Task: estimate the RPBE on r2SCAN geometries result for Ga migration by the interstitial mechanism in MoP (space group P-6m2) (remark: not checked against measurements).
Answer: barrier to migration parallel to the (001) plane 0.76 eV, migration barrier in all three dimensions 0.86 eV and transition-state solution energy of Ga, highest saddle, vs. elemental bulk Ga 6.26 eV

Task: estimate the PBEsol in Quantum ESPRESSO on r2SCAN+rVV10 geometries result for a shorted capacitor of tetragonal (P4mm) BaTiO3 (001) between Rh-ended RhAl(001) electrodes (17 cation planes thick, ending in BaO, CsCl-type RhAl strained to fit the film, abrupt single-domain model) (remark: not checked against measurements; the electrode is strained by up to 5.7%).
Answer: out-of-plane electric field Ez inside the film (negative if antiparallel to P) 0.4 MV/cm

Task: estimate the r2SCAN+rVV10 result for an N atom (bonded to 2 C and Al; one of 3 alike) of intact adsorbed Al(NMe2)3 on Ir(111) with a quarter monolayer of O adsorbed at fcc hollows in a (2×2) pattern (coverage = 0.98/nm2).
Answer: d_min(N–C) 1.38 Å, d_max(N–C) 1.46 Å, N–Al bond length 1.85 Å and vertical position with respect to the top non-H surface atom prior to adsorption 2.3 Å

Q: What does r2SCAN meta-GGA give for the N_O-Al_La associate in A-type lanthanum oxide (charge +4, at a 4-fold site of O, C1 symmetry, local vibrational mode: the highest of 6) (remark: its lab check passed, but had no case like this)?
A: The isotopic shift in harmonic frequency on replacing the defect's ¹⁴N with ¹⁵N is -25.2 cm-1 and the ¹⁶O → ¹⁸O isotope shift of the harmonic frequency for an O atom 1.34 Å from the defect N atom is -15.4 cm-1.

Q: What does TASK on r2SCAN geometries give for α-Ga₂O₃ (R-3c) with 1.56 % of the Ga atoms substituted by Nb, i.e. 6.5×10²⁰ Nb per cm³ (periodic charge-neutral doping, pristine r2SCAN lattice constants, SOC not included) (remark: the same calculation in HSE06 missed its lab check; other states lie between the host-like edges)?
A: The theoretical change in Eg with doping (host-like valence edge to host-like conduction edge) is 0.069 eV.

Q: What does TASK on r2SCAN+rVV10 geometries give for the TiN/o-Hf₀.₅Zr₀.₅O₂/TiN stack in short circuit ((001)-oriented Pca2_1 film, Ti-terminated (111) electrodes) (8 cation planes, ordered alloy model, TiN in the rock-salt structure strained to fit the film, abrupt interfaces with a single polar domain, P counted from cubic fluorite, 1/2 O taken out for each outermost cation at the top interface, polarized away from the top interface) (remark: not checked against measurements; the film became distorted at an interface)?
A: The out-of-plane electric field Ez inside the film (negative if antiparallel to P) is -4.6 MV/cm.

Task: estimate the r2SCAN+rVV10 result for N₂H₄ on hydroxylated monoclinic HfO₂(001) with 7.6 bridging OH per nm² (not dissociated, surface concentration 0.95E14 cm-2) (remark: not checked against measurements).
Answer: adsorption energy, defined as E(adsorbate/surface) − E(surface) − E(free adsorbate) -1.49 eV

Task: estimate the r2SCAN-D4//ωB97X-D3(BJ) result for the gas-phase dissociative electron attachment e⁻ + TeMe(OtBu) → Te(OtBu) + CH3⁻ (remark: not checked against measurements).
Answer: thermochemical reaction threshold ΔE(0 K) 2.16 eV

Q: What does r2SCAN meta-GGA give for polar orthorhombic (Pca21) Hf0.5Zr0.5O2 with Er on 6.25% of the cation sites and compensating vacancies on 1.56% of the O sites (clamped to the polar phase's (001) plane at -2% biaxial strain, in its own lowest orientation, one quasi-random Hf15Zr15Er2O63 cell) (remark: not checked against measurements)?
A: The minimum pseudocubic lattice parameter is 4.964 Å, the intermediate pseudocubic lattice parameter is 5.171 Å and the max(apc, bpc, cpc) is 5.299 Å.

Q: What does PBEsol on HSE06 geometries give for Ta on Hf's site next to a vacancy of O in HfZrO4 (space group Pc) (polar orthorhombic phase, Hf and Zr in alternate (001) planes, charge -2, spin 1/2, on the O site with 1 Hf and 2 Zr at a mean 2.11 Å, about C1 symmetry, nucleus: O with 2 Zr at 2.03 to 2.16 Å and 1 Hf at 2.09 Å, 3.61 Å from the atom with the most spin)?
A: The Fermi contact hyperfine coupling a_iso of ¹⁷O is -6.08 MHz, the ¹⁷O dipolar hyperfine coupling T (A∥ = a_iso + 2T) is -2.33 MHz and the net unpaired spin inside the atomic Voronoi polyhedron is 0.027 electrons.

Q: What does HSE06 hybrid DFT give for the Kᵢ defect in In₄AsP₃ (space group P4̄3m, no. 215) (atomically ordered alloy, each species in equilibrium with its pure elemental phase) (remark: a lower state may be missing; not checked against measurements)?
A: The formation energy ΔEf with the Fermi level at the center of the bandgap is 1.46 eV, the favoured charge state with the Fermi energy at the middle of the band gap is 1 e and the defect formation energy at the valence band maximum (q = +1) is 0.89 eV.

Q: What does harmonic transition-state theory on optB88-vdW//rev-vdW-DF2 give for Al(CH₃)₂* + ZrF₄* → Al(CH₃)₂F* + ZrF₃* on the Al-terminated D023 ZrAl₃(110) surface (remark: the same calculation in rev-vdW-DF2 missed its lab check on barriers; the saddle has no imaginary mode on a rigid slab)?
A: The log₁₀(k1/s⁻¹), forward step, per site with θ = 1 for each adsorbed reactant, T = 200 °C is 6.4, the log₁₀(k1/s⁻¹), forward step, per site with θ = 1 for each adsorbed reactant, T = 300 °C is 7.5, the log₁₀(k1/s⁻¹), forward step, per site with θ = 1 for each adsorbed reactant, T = 400 °C is 8.3 and the base-10 logarithm of the per-site reverse rate constant in s⁻¹ at 300 °C and unit coverages is 11.3.

Q: What does HSE06 on r2SCAN geometries give for a Zn atom (neighbours O at 1.92, 1.97 and 2.14 Å; H at 1.61 Å; nearest metal Ga at 2.97 Å; 1.61 Å from the defect) at an O vacancy holding one H (charge -1; as H on metal; the missing O was bonded to 1 In, 1 Ga and 1 Zn; nearest metals Ga at 1.5 Å, Zn at 1.9 Å, In at 2.0 Å, Zn at 3.4 Å and Zn at 3.7 Å) in amorphous oxide with a metal composition of In:Ga:Zn = 2:1:2 (remark: such values missed their lab check; a learned potential made the glass; it may ionize in a larger cell; metals trap two of the electrons, and in HSE06 such forms are almost never as stable as charge +1)?
A: The ⁶⁷Zn quadrupolar coupling constant C_Q is 28.7 MHz and the asymmetry parameter η of the electric field gradient tensor is 0.38.

Task: estimate the r2SCAN + Landauer transport result for Si solute at the Σ5 (310)[001] STGB in bcc W (interstitially segregated, 6.3 solute atoms per square nanometre) (remark: this method missed its lab check on pure metals' clean boundaries; the solute changed the boundary's structure; may not be converged).
Answer: excess specific resistance relative to the clean boundary 0.51 fΩ m², area-normalized resistance 1.64 fΩ m², average probability of electron reflection 58.8 % and area-normalised Landauer conductance, G/A 0.3584 ×10¹⁵ S/m²

Task: estimate the r2SCAN+rVV10 result for the band of the rock of CH3 bonded to Si (mixed with the antisymmetric Si-C stretch of CH3 bonded to Si; the 3rd highest in wavenumber of 3 such; 3 modes per cell) at the reacting site after the step S-H* + SiMe3(NMe2) → S-SiMe3* + HNMe2 on 2×1-reconstructed (100) face of germanium with each row consisting of identically oriented SH–Ge–Ge–H dimers (cell area 1.3 nm²) (remark: the product may have lower forms).
Answer: intensity-weighted band center in the harmonic approximation 688 cm-1 and harmonic band position after H → D exchange 531 cm-1

Task: estimate the HSE06-D3//r2SCAN+rVV10 result for InMe3 adsorbed on GaAs(110), with one OH on each top Ga and one H on each top As (not dissociated, surface concentration 0.74E14 cm-2) (remark: not checked against measurements; the surface is metastable, as it has a lower form; at best metastable, as a reacted form is lower in r2SCAN+rVV10).
Answer: adsorption energy, defined as E(adsorbate/surface) − E(surface) − E(free adsorbate) -1.13 eV

Task: estimate the rev-vdW-DF2//r2SCAN+rVV10 result for the etch step (*Si)2(*SiH)Si• + COF2(g) → (*Si)2(*SiH)SiF + COF(g) (the dangling bond taking F from COF2) on Si(100)-(2×1):H with one H per dimer atom (1.18 nm² surface cell) (remark: not checked against measurements).
Answer: energy of adsorption before reaction (negative = favourable) -0.21 eV, ΔE_rxn with reactants and products at infinite separation -0.47 eV, reaction energy before product desorption (relative to isolated reactants) -0.68 eV and E_des of the gaseous product 0.21 eV

Q: What does r2SCAN meta-GGA give for interstitial O at the metastable form of the coincidence interface of Si-terminated NiSi2(111) with N-terminated TiN(111) (one solute per 0.88 nm² of interface, lattice-matched at 7:12 surface cells with a 10.9° twist, mismatch strain of -2.8% and -2.8% taken up by TiN) (remark: this method missed its lab check; an idealized interface, with no sites tried inside the TiN; the clean interface may be only metastable; the fracture surfaces are metastable; a lower, rearranged form on a fracture surface isn't counted; the conductor would break within itself first)?
A: The free-surface minus interface segregation energy per solute atom (Rice-Wang, negative = embrittling), with the solute on the NiSi₂ fracture surface is -1.30 eV and the change in work of separation per unit area, solute on the NiSi₂ fracture surface is -0.24 J/m².

Task: estimate the HSE06 hybrid DFT result for interstitial He in Si2N2O (space group Cmc21) (in the lowest form on its migration path) (remark: not checked against measurements).
Answer: Ω_rel at q = 0 3.2 Å3

Q: What does ωB97M-V//r2SCAN+rVV10 give for the reaction O-H* + SiMe3(OMe) → O-SiMe3* + MeOH (first ligand exchange) on OH-terminated α-Al₂O₃(0001) with a bridging-OH coverage of 15.3 per nm² (1.37 nm² surface cell) (remark: r2SCAN+rVV10 missed its lab check on barriers; the path ends above the lowest product, and the step's own rise may be far lower)?
A: The overall activation energy, largest rise from any state to a later one, with desorption included is 2.25 eV.

Q: What does PBE0-D3(BJ)//ωB97X-D3(BJ) give for the post-reactive complex in the gas-phase abstraction reaction of Ta(CH₃O)₅ with OH to give Ta(CH₃O)₄(HCHO) and H₂O (total electron spin 1/2) (remark: not checked against measurements)?
A: The enthalpy at 298 K with respect to the infinitely separated reactants is -150.8 kJ mol⁻¹.

Q: What does binary-encounter-Bethe (BEB) theory on G0W0 levels//ωB97X-D3(BJ) give for gaseous SeO(OH)2 (name: dihydroxooxoselenium) (remark: not checked against measurements)?
A: The ionization rate constant Kiz for Maxwellian electrons at Te = 2 eV is 1.1e-16 m³/s, the ionization rate constant Kiz for Maxwellian electrons at Te = 3 eV is 1.1e-15 m³/s, the ionization rate constant Kiz for Maxwellian electrons at Te = 5 eV is 8.6e-15 m³/s and the ionization rate constant Kiz for Maxwellian electrons at Te = 10 eV is 5.1e-14 m³/s.

Q: What does RPBE//r2SCAN+rVV10 give for the reaction O-Ga(NMe2)2* + H2O → O-Ga(NMe2)(OH)* + HNMe2 (co-reactant's ligand exchange; following O-H* + Ga(NMe2)3 → O-Ga(NMe2)2* + HNMe2; the grafted Ga is bonded to one O and one OH of the surface) on hydroxylated wurtzite ZnO(0001) surface with a bridging OH density of 5.6 nm⁻² (1.08 nm² surface cell) (remark: not checked against measurements; the polar slab has an unscreened field)?
A: The ΔE_ads before reaction (negative if bound) is -0.67 eV, the energy of the separated products relative to the separated reactants is -0.58 eV, the energy of the adsorbed products relative to the separated reactants, before desorption is 0.09 eV and the energy required to desorb the gaseous product is -0.67 eV.

Q: What does transition-state theory on RPBE give for a single Ta atom adsorbed on Pd(111) (remark: the same calculation in r2SCAN+rVV10 missed its lab check on barriers; the program warned about an electronic state; the slab's magnetism may be an artefact; the prefactor is assumed, and may be tenfold off; only a scale, as the barrier is under 3 kT)?
A: The k_hop per path along the easiest direction (T = 100 °C) is 3.9e+11 s⁻¹, the k_hop per path along the easiest direction (T = 250 °C) is 1.3e+12 s⁻¹ and the k_hop per path along the easiest direction (T = 400 °C) is 2.7e+12 s⁻¹.